Simulation summary

At the r²SCAN+rVV10 level, a Si atom (in SiH; bonded to H, and to 4 W of the surface) of reacted SiH2Cl2 (split into SiH2 (on W) and 2 × Cl (on W)) on adsorbate-free W(110) (coverage 0.88 per nm²) (remark: other products may be lower) shows a d_Si-H of 1.49 Å, a d_min(Si_ads–W_surf) of 2.46 Å, a distance from Si to the farthest surface W atom bonded to it of 3.05 Å and a height above the topmost non-hydrogen atom of the adsorbate-free surface of 1.9 Å. According to r2SCAN, N on O's site in amorphous In-Ga-Zn oxide (In:Ga:Zn = 2:1:1) (at an O site originally bonded to Ga at 1.86 Å, Ga at 1.90 Å, In at 2.05 Å) (remark: a learned potential made the glass; not checked against measurements, and a related check on crystals missed; one site in one model) has a (+/-) charge transition level above the VBM of 0.81 eV. According to r2SCAN, Zr on Cu's site next to a vacancy of Cu in Cu [Fm-3m] (in the lowest form on its migration path) (remark: the same calculation in PBEsol missed its lab check) has a relaxation volume of 6.2 Å^3. According to ωB97M-V without VV10//ωB97X-D3(BJ), gaseous SiCl2(OEt) (name: dichloro(ethoxo)silicon) has an electric dipole moment of 2.55 D.